At the r2SCAN meta-GGA level, H_i diffusion in theta-Al2O3 (path: the lowest for long-range travel along one line, charge +1) (remark: not checked against measurements) shows a minimum eigenvalue of ΔP_ij = P_ij(saddle) − ⟨P_ij(ground state)⟩, averaged over orientations, P being the elastic dipole tensor (positive for expansion) of -6.6 eV, an intermediate principal value of the saddle-point elastic dipole tensor relative to the orientation-averaged ground state (positive = expansive) of -0.6 eV and a largest principal value of the saddle-point elastic dipole tensor relative to the orientationally averaged ground-state dipole tensor (positive for lattice expansion) of 0.8 eV.

According to GGA-PBEsol, As_i diffusion in 4H-SiC (path: the lowest for long-range travel within one plane, charge +1) (remark: a change of spin could lower the barrier; a rival form or path lies close; the supercell may bias an open shell's anisotropy; not checked against measurements) has a minimum eigenvalue of ΔP_ij = P_ij(saddle) − ⟨P_ij(ground state)⟩, averaged over orientations, P being the elastic dipole tensor (positive for expansion) of -18.5 eV, an intermediate principal value of the saddle-point elastic dipole tensor relative to the orientation-averaged ground state (positive = expansive) of -3.7 eV and a largest principal value of the saddle-point elastic dipole tensor relative to the orientationally averaged ground-state dipole tensor (positive for lattice expansion) of -2.4 eV.

According to HSE06 hybrid DFT, B_i diffusion in baddeleyite-type HfO2 (path: the lowest for long-range travel along one line, charge +3) (remark: a rival form or path lies close; not checked against measurements) has a minimum eigenvalue of ΔP_ij = P_ij(saddle) − ⟨P_ij(ground state)⟩, averaged over orientations, P being the elastic dipole tensor (positive for expansion) of -14.1 eV, an intermediate principal value of the saddle-point elastic dipole tensor relative to the orientation-averaged ground state (positive = expansive) of -5.5 eV and a largest principal value of the saddle-point elastic dipole tensor relative to the orientationally averaged ground-state dipole tensor (positive for lattice expansion) of 5.9 eV.

According to r2SCAN meta-GGA, Ru_i diffusion in rutile GeO2 (path: the lowest for long-range travel along one line, charge +2) (remark: a rival form or path lies close; not checked against measurements) has a minimum eigenvalue of ΔP_ij = P_ij(saddle) − ⟨P_ij(ground state)⟩, averaged over orientations, P being the elastic dipole tensor (positive for expansion) of 0.2 eV, an intermediate principal value of the saddle-point elastic dipole tensor relative to the orientation-averaged ground state (positive = expansive) of 10.4 eV and a largest principal value of the saddle-point elastic dipole tensor relative to the orientationally averaged ground-state dipole tensor (positive for lattice expansion) of 17.7 eV.

According to r2SCAN meta-GGA, C_i diffusion in cubic Y2O3 (path: the lowest for long-range travel, charge +4) (remark: a rival form or path lies close; not checked against measurements) has a minimum eigenvalue of ΔP_ij = P_ij(saddle) − ⟨P_ij(ground state)⟩, averaged over orientations, P being the elastic dipole tensor (positive for expansion) of -10.4 eV, an intermediate principal value of the saddle-point elastic dipole tensor relative to the orientation-averaged ground state (positive = expansive) of 0.2 eV and a largest principal value of the saddle-point elastic dipole tensor relative to the orientationally averaged ground-state dipole tensor (positive for lattice expansion) of 1.4 eV.

At the GGA-PBEsol level, Fe_i diffusion in diamond (C) (path: the lowest for long-range travel, charge +1) (remark: the same calculation in r2SCAN missed its lab check) shows a minimum eigenvalue of ΔP_ij = P_ij(saddle) − ⟨P_ij(ground state)⟩, averaged over orientations, P being the elastic dipole tensor (positive for expansion) of -8.8 eV, an intermediate principal value of the saddle-point elastic dipole tensor relative to the orientation-averaged ground state (positive = expansive) of 8.4 eV and a largest principal value of the saddle-point elastic dipole tensor relative to the orientationally averaged ground-state dipole tensor (positive for lattice expansion) of 12.5 eV.

According to HSE06 hybrid DFT, Cr migration by the interstitial mechanism in beta-Si3N4 [P63/m] (path: the lowest for long-range travel along one line, charge +2) (remark: the supercell may bias an open shell's anisotropy; not checked against measurements) has a minimum eigenvalue of ΔP_ij = P_ij(saddle) − ⟨P_ij(ground state)⟩, averaged over orientations, P being the elastic dipole tensor (positive for expansion) of -1.6 eV, an intermediate principal value of the saddle-point elastic dipole tensor relative to the orientation-averaged ground state (positive = expansive) of -0.9 eV and a largest principal value of the saddle-point elastic dipole tensor relative to the orientationally averaged ground-state dipole tensor (positive for lattice expansion) of 4.7 eV.

At the HSE06 hybrid DFT level, As_i diffusion in MgO (path: the lowest for long-range travel, charge -1) (remark: not checked against measurements) shows a minimum eigenvalue of ΔP_ij = P_ij(saddle) − ⟨P_ij(ground state)⟩, averaged over orientations, P being the elastic dipole tensor (positive for expansion) of -2.7 eV, an intermediate principal value of the saddle-point elastic dipole tensor relative to the orientation-averaged ground state (positive = expansive) of -1.1 eV and a largest principal value of the saddle-point elastic dipole tensor relative to the orientationally averaged ground-state dipole tensor (positive for lattice expansion) of 15.3 eV.

According to r2SCAN meta-GGA, He_i diffusion in ZnO (path: the lowest for long-range travel along one line, charge 0) (remark: not checked against measurements) has a minimum eigenvalue of ΔP_ij = P_ij(saddle) − ⟨P_ij(ground state)⟩, averaged over orientations, P being the elastic dipole tensor (positive for expansion) of -1.0 eV, an intermediate principal value of the saddle-point elastic dipole tensor relative to the orientation-averaged ground state (positive = expansive) of 3.0 eV and a largest principal value of the saddle-point elastic dipole tensor relative to the orientationally averaged ground-state dipole tensor (positive for lattice expansion) of 3.0 eV.

According to RPBE, Nb-vacancy-assisted migration of Nb-site Ge in Nb (path: the lowest for long-range travel) (remark: an unconfirmed saddle; the same calculation in PBEsol missed its lab check) has a minimum eigenvalue of ΔP_ij = P_ij(saddle) − ⟨P_ij(ground state)⟩, averaged over orientations, P being the elastic dipole tensor (positive for expansion) of 1.0 eV, an intermediate principal value of the saddle-point elastic dipole tensor relative to the orientation-averaged ground state (positive = expansive) of 3.1 eV and a largest principal value of the saddle-point elastic dipole tensor relative to the orientationally averaged ground-state dipole tensor (positive for lattice expansion) of 3.1 eV.

According to GGA-PBEsol, Ti_i diffusion in HfSiO4 [I41/amd, tetragonal] (path: the lowest for long-range travel along one line, charge +2) (remark: the supercell may bias an open shell's anisotropy; not checked against measurements) has a minimum eigenvalue of ΔP_ij = P_ij(saddle) − ⟨P_ij(ground state)⟩, averaged over orientations, P being the elastic dipole tensor (positive for expansion) of -5.9 eV, an intermediate principal value of the saddle-point elastic dipole tensor relative to the orientation-averaged ground state (positive = expansive) of 0.9 eV and a largest principal value of the saddle-point elastic dipole tensor relative to the orientationally averaged ground-state dipole tensor (positive for lattice expansion) of 5.6 eV.

At the r2SCAN meta-GGA level, He_i diffusion in Rh (path: the lowest for long-range travel) (remark: the same calculation in PBEsol missed its lab check) shows a minimum eigenvalue of ΔP_ij = P_ij(saddle) − ⟨P_ij(ground state)⟩, averaged over orientations, P being the elastic dipole tensor (positive for expansion) of -1.3 eV, an intermediate principal value of the saddle-point elastic dipole tensor relative to the orientation-averaged ground state (positive = expansive) of 1.2 eV and a largest principal value of the saddle-point elastic dipole tensor relative to the orientationally averaged ground-state dipole tensor (positive for lattice expansion) of 4.3 eV.

According to HSE06 hybrid DFT, Zr_i diffusion in alpha-quartz SiO2 (path: the lowest for long-range travel along one line, charge +2) (remark: the supercell may bias an open shell's anisotropy; not checked against measurements) has a minimum eigenvalue of ΔP_ij = P_ij(saddle) − ⟨P_ij(ground state)⟩, averaged over orientations, P being the elastic dipole tensor (positive for expansion) of -2.4 eV, an intermediate principal value of the saddle-point elastic dipole tensor relative to the orientation-averaged ground state (positive = expansive) of 2.0 eV and a largest principal value of the saddle-point elastic dipole tensor relative to the orientationally averaged ground-state dipole tensor (positive for lattice expansion) of 5.7 eV.

According to HSE06 hybrid DFT, Co migration by the interstitial mechanism in BN [F-43m] (path: the lowest for long-range travel, charge 0) (remark: a rival form or path lies close; not checked against measurements) has a minimum eigenvalue of ΔP_ij = P_ij(saddle) − ⟨P_ij(ground state)⟩, averaged over orientations, P being the elastic dipole tensor (positive for expansion) of -18.3 eV, an intermediate principal value of the saddle-point elastic dipole tensor relative to the orientation-averaged ground state (positive = expansive) of -8.1 eV and a largest principal value of the saddle-point elastic dipole tensor relative to the orientationally averaged ground-state dipole tensor (positive for lattice expansion) of 17.9 eV.

According to GGA-PBEsol, Pt migration by the interstitial mechanism in HfZrO4 [Pc] (an ordered alloy, path: the lowest for long-range travel along one line, charge 0) (remark: a rival form or path lies close; not checked against measurements) has a minimum eigenvalue of ΔP_ij = P_ij(saddle) − ⟨P_ij(ground state)⟩, averaged over orientations, P being the elastic dipole tensor (positive for expansion) of -12.3 eV, an intermediate principal value of the saddle-point elastic dipole tensor relative to the orientation-averaged ground state (positive = expansive) of -1.0 eV and a largest principal value of the saddle-point elastic dipole tensor relative to the orientationally averaged ground-state dipole tensor (positive for lattice expansion) of 13.4 eV.

According to GGA-PBEsol, Ge migration by the interstitial mechanism in beta-Ga2O3 [C2/m] (path: the lowest for long-range travel along one line, charge +2) (remark: a rival form or path lies close; not checked against measurements) has a minimum eigenvalue of ΔP_ij = P_ij(saddle) − ⟨P_ij(ground state)⟩, averaged over orientations, P being the elastic dipole tensor (positive for expansion) of -4.8 eV, an intermediate principal value of the saddle-point elastic dipole tensor relative to the orientation-averaged ground state (positive = expansive) of -4.0 eV and a largest principal value of the saddle-point elastic dipole tensor relative to the orientationally averaged ground-state dipole tensor (positive for lattice expansion) of 0.6 eV.